PBEsol gives a neutral Va_{B} center in cubic dinickel boride (space group Fm-3m, no. 225) (24-site supercell, μ_B at the B-rich limit) a formation energy of 2.56 eV.